With r2SCAN+rVV10, against HSE06's band edges, we obtain for a Se-for-Br substitution (Se_Br) in Br3CsPd [P21/c, No. 14] a donor ionization energy ΔED from the conduction band edge of 1.73 eV, an acceptor energy level EA measured from the top of the valence band of 2.05 eV and an ionization energy of the deepest defect level, measured from the nearer band edge of 0.75 eV.

Calculations on the H interstitial (H_i) in AsCa2Cl [R-3m, No. 166] with r2SCAN+rVV10, against HSE06's band edges yield a donor ionization energy ΔED from the conduction band edge of 1.32 eV, an acceptor energy level EA measured from the top of the valence band of 0.73 eV and an ionization energy of the deepest defect level, measured from the nearer band edge of 0.73 eV.

Calculations on a Tl-for-Pb substitution (Tl_Pb) in O12Pb4PtTi3 [R3c, No. 161] with r2SCAN, against HSE06's band edges yield a donor ionization energy ΔED from the conduction band edge of 1.98 eV, an acceptor energy level EA measured from the top of the valence band of 1.04 eV and an ionization energy of the deepest defect level, measured from the nearer band edge of 1.04 eV.

With r2SCAN+rVV10, against HSE06's band edges, we obtain for interstitial H in LiYTe2 [P3m1] a donor ionization energy ΔED from the conduction band edge of 1.14 eV, a Hi acceptor level above the VBM of 0.87 eV and an ionization energy of the deepest defect level, measured from the nearer band edge of 0.87 eV.